Simulation summary

A-type yttrium(III) oxide(0001) slab (P-3m1, No. 164), 5.8 Å film; HSE06@PBE; electron affinity 1.96 eV [measured: Y2O3 (Ia-3): electron affinity 1.84 eV]
ordered PbSe0.5Te0.5(11-20) slab (R-3m, No. 166), 4.4 Å film; HSE06; electron affinity 3.22 eV
dirubidium trisulfide (Rb2S3) (Cmc21, No. 36), (100) surface, 14.7 Å film; PBEsol; electron affinity 3.19 eV
CdBrI (P3m1, No. 156), two-dimensional (2D) nanosheet, 1 layer; HSE06@PBE (remark: doubtful); electron affinity 3.60 eV
WZ aluminium arsenide(11-20) slab, 8.0 Å film; HSE06@PBE; electron affinity 3.56 eV [measured: AlAs (zincblende, F-43m): electron affinity 3.5 eV (298 K)]
AlInCTe(11-20) slab (R3m, No. 160), 5.8 Å film; LDA; electron affinity 4.41 eV
indium(III) nitride (InN), (11-20) thin film, about 7 Å thick; PBE; electron affinity 4.83 eV
boron nitride (BN) (P-6m2, No. 187), two-dimensional (2D) nanosheet, 3 layers; r²SCAN+rVV10; electron affinity 1.02 eV [measured: BN (cubic, F-43m): electron affinity -0.3 eV]
GaVC2 (gallium vanadium carbide) (P63mc, No. 186), (10-10) surface, 11.4 Å film; optB88-vdW; electron affinity 3.90 eV
ordered Mg0.5Cd0.5Te(11-20) slab (R3m, No. 160), 7.0 Å film; PBE; electron affinity 3.62 eV
Sc2Te3 (R-3m), sheet, 1 layer; r²SCAN+rVV10; electron affinity 4.83 eV
monoclinic As2Se3 (P21/c), sheet, 2 layers; PBE0@PBE; electron affinity 3.22 eV